DFT results

formula & space group & case & method & remark & result \\
\hline
α-quartz SiO$_{2}$ & - & P-vacancy pair (P$_{\mathrm{Si}}$–V$_{\mathrm{Si}}$), net magnetization 2 μB (q = +1), 1 μB (q = 0) & HSE06 & one vibration describes it poorly; such values missed their lab check & Huang–Rhys factor on the q = +1 potential energy surface, starting from the q = 0 structure 39; effective phonon energy at charge +1, +1/0 configuration coordinate 53 meV; Huang–Rhys factor on the q = 0 potential energy surface, starting from the q = +1 structure 68; effective phonon energy at charge 0, +1/0 configuration coordinate 63 meV; photoluminescence linewidth at 0 K for recombination of a conduction-band electron with the defect in charge state +1 0.51 eV \\
monoclinic ZrO$_{2}$ & P2$_{1}$/c, #14 & Ir dopant on a Zr site, net magnetization 0 μB (q = -1), 1 μB (q = -2) & HISS & a lower electronic state was found; one charge is never the lowest (negative U); one vibration describes it poorly; from an extrapolated curve; such values missed their lab check & Huang–Rhys factor on the q = -2 potential energy surface, starting from the q = -1 structure 100 \\
theta-Al$_{2}$O$_{3}$ & - & Al monovacancy, on Al bonded to 4 O at 1.77 Å on average, magnetization 2 μB per cell at charge +1 and 3 μB per cell at charge 0 & DD-r2SCAN & the spin is unsure; one vibration describes it poorly; such values missed their lab check & Huang–Rhys factor on the q = +1 potential energy surface, starting from the q = 0 structure 11; effective phonon energy at charge +1, +1/0 configuration coordinate 163 meV; effective phonon energy at charge 0, +1/0 configuration coordinate 47 meV \\
monoclinic HfO$_{2}$ & P2$_{1}$/c, #14 & La-Cu pair (La$_{\mathrm{Hf}}$–Cu$_{\mathrm{i}}$), net magnetization 1 μB (q = +1), 0 μB (q = 0) & r2SCAN & one vibration describes it poorly; such values missed their lab check & Huang–Rhys factor on the q = +1 potential energy surface, starting from the q = 0 structure 61; effective phonon energy at charge +1, +1/0 configuration coordinate 22 meV; Huang–Rhys factor on the q = 0 potential energy surface, starting from the q = +1 structure 62; effective phonon energy at charge 0, +1/0 configuration coordinate 18 meV; photoluminescence linewidth at 0 K for recombination of a conduction-band electron with the defect in charge state +1 0.42 eV \\